Simulation summary

cubic perovskite ZnKF3; r2SCAN; formation energy per atom -2.83 eV atom⁻¹
Ir3Ca2Si (No. 166); vdW-DF2; formation energy per atom -0.77 eV atom⁻¹
PtBa2Se (No. 123); PET-MAD-S 1.6+D3(BJ) (machine-learned potential); formation energy per atom -1.53 eV atom⁻¹
Ga2Ag4ZrSc (No. 187); PBEsol; formation energy per atom -0.25 eV atom⁻¹
MgSr4S5 (No. 139); PET-MAD-S 1.6 (machine-learned potential); formation energy per atom -2.27 eV atom⁻¹
TaTi2SiC4 (P3m1); PBEsol; formation energy per atom -0.08 eV atom⁻¹
InScYN3 (No. 10); r2SCAN; formation energy per atom -1.31 eV atom⁻¹
Ge2SnS2Te (No. 156); PET-MAD-S 1.6 (machine-learned potential); formation energy per atom -0.19 eV atom⁻¹
Cs2Li2ZrSe4 (C222); r2SCAN+D3(BJ)-ATM (remark: doubtful: it includes the strain energy of another functional's geometry); formation energy per atom -1.55 eV atom⁻¹
VMoSe4 (P-6m2); LDA (remark: doubtful); formation energy per atom -0.73 eV atom⁻¹
GaSe (Fm-3m); LDA; formation energy per atom -0.39 eV atom⁻¹; vs experimental value: GaSe (phase not stated): formation enthalpy = -38 kcal/mol (298 K)
ordered Hf1.5Zr0.5TaN3 (No. 5); r2SCAN; formation energy per atom -1.60 eV atom⁻¹